| Compound | System | Functional | Remark | O K-edge absorption cross section at the 1st of 2 peaks [Mb] | σ_abs at O K-edge peak 2 of 2 [Mb] |
|---|---|---|---|---|---|
| a-InGaZnO₄ (cooling rate 3 K/ps) | O atom (neighbours Ga at 1.81 Å (which has 4 O), Zn at 1.97 Å (4 O), Zn at 2.04 Å (5 O)), non-defective cell, melt-quench realization 6, spectrum broadened by 1 eV, photon energies calibrated using the experimental ZnO peak | r2SCAN with a full core hole | not checked against measurements; a learned potential made the glass | 0.98 | 0.62 |
| amorphous In-Zn-O with In:Zn = 1:2 | O atom (neighbours Zn at 1.93 Å (which has 4 O), Zn at 1.98 Å (4 O), In at 2.02 Å (5 O), Zn at 2.18 Å (5 O)), non-defective cell, melt-quench realization 5, spectrum broadened by 1 eV, photon energies calibrated using the experimental ZnO peak | LAK with a full core hole on r2SCAN geometries | not checked against measurements; a learned potential made the glass | 0.92 | 0.77 |
| non-crystalline In–Ga–Zn oxide with [In]:[Ga]:[Zn] = 3:2:1 | O atom (neighbours Ga at 1.86 Å (which has 4 O), In at 2.16 Å (5 O), In at 2.46 Å (6 O); 2.06 Å from the defect) at an O vacancy (charge +2; the missing O was bonded to 2 In and 1 Ga; nearest metals Ga at 2.1 Å, In at 2.4 Å, In at 2.4 Å, In at 3.5 Å and Ga at 3.7 Å), broadening of 1 eV, energy axis shifted so the ZnO peak matches experiment | LAK with a full core hole on r2SCAN geometries | not checked against measurements; a learned potential made the glass | 0.98 | 0.40 |
| amorphous In-Ga-O with In:Ga = 2:1 | O atom (neighbours Ga at 1.84 Å (which has 4 O), In at 2.18 Å (6 O), In at 2.20 Å (5 O); 2.19 Å from the defect) at an O vacancy (charge +2; the missing O was bonded to 2 In and 1 Ga; nearest metals In at 2.0 Å, In at 2.1 Å, Ga at 2.4 Å, In at 2.9 Å and Ga at 3.4 Å), broadening of 1 eV, energy axis shifted so the ZnO peak matches experiment | LAK with a full core hole on r2SCAN geometries | not checked against measurements; a learned potential made the glass; includes a lasting rearrangement of the glass | 1.11 | 0.74 |